DFT (r2SCAN) run on Ti2GaB3 (space group No. 44) finished: average distance from Ga to its 3 nearest neighbors = 2.029 Å